Simulation summary

When orthorhombic Rb₂VCl₅ [Fmm2] is calculated with r2SCAN+U+rVV10, the nearest-neighbour bond length d(V–Cl) is 2.21 Å and the nearest-neighbour bond length d(Rb–Cl) is 3.32 Å. We ran DFT-r2SCAN on orthorhombic Sr₂Pt [Pnnm] and found that its nearest-neighbour bond length d(Sr–Pt) is 3.02 Å. When tetragonal Ti₂Ru₅GeB₂ [P4/mbm] is calculated with DFT-r2SCAN, the nearest-neighbour bond length d(Ru–B) is 2.16 Å, the nearest-neighbour bond length d(Ru–Ge) is 2.53 Å and the nearest-neighbour bond length d(Ti–B) is 2.60 Å. When Zr6CoIn2 [P-62m] is calculated with DFT-r2SCAN, the nearest-neighbour bond length d(Zr–Co) is 2.58 Å and the nearest-neighbour bond length d(Zr–In) is 3.03 Å. When SrPbI4 [P2/m] is calculated with r2SCAN+rVV10, the nearest-neighbour bond length d(Pb–I) is 3.24 Å and the nearest-neighbour bond length d(Sr–I) is 3.27 Å. We ran DFT-r2SCAN on monoclinic CuZnSi₂O₆ [C2/c] and found that its nearest-neighbour bond length d(Si–O) is 1.61 Å, its nearest-neighbour bond length d(Zn–O) is 1.90 Å and its nearest-neighbour bond length d(Cu–O) is 1.91 Å. We ran r2SCAN+rVV10 on Rb3Au2TlSb2 [Pm] and found that its nearest-neighbour bond length d(Au–Sb) is 2.64 Å, its nearest-neighbour bond length d(Au–Tl) is 3.26 Å, its nearest-neighbour bond length d(Rb–Au) is 3.51 Å and its nearest-neighbour bond length d(Rb–Sb) is 3.57 Å. We ran r2SCAN+rVV10 on tetragonal AgTe₂Se [I4/mmm] and found that its nearest-neighbour bond length d(Ag–Te) is 2.89 Å and its nearest-neighbour bond length d(Te–Se) is 2.89 Å.